We ran r2SCAN+rVV10 on GaY3Te2 [Immm, No. 71] and found that its DOS at the Fermi level is 0.25 per eV per atom.
When Na3P3O9·6H2O [P-1, No. 2] is calculated with DFT-r2SCAN, the r2SCAN Eg w/o SOC is 5.83 eV.
When cobalt iodate (Co(IO3)2) [P21, No. 4] is calculated with DFT-r2SCAN, the energy above the hull (EAH) is 17 meV/atom, the cohesive energy per atom is 3.22 eV atom⁻¹, the density is 5.12 g/cm3 and the formation enthalpy with spin-orbit coupling is -0.508 eV atom⁻¹. Measurements on Co(IO3)2 (phase not stated) find a density of 5.09 g/cm³ (298 K) and a formation enthalpy of -520.2 kJ/mol (298.15 K).
We ran r2SCAN+rVV10 on Ba8NiPd2 [C2/m] and found that its Ba 5d projected DOS at the Fermi level (states/eV per Ba atom) is 0.65, its Ni 3d projected DOS at the Fermi level (states/eV per Ni atom) is 0.17 and its Pd 4d projected DOS at the Fermi level (states/eV per Pd atom) is 0.072.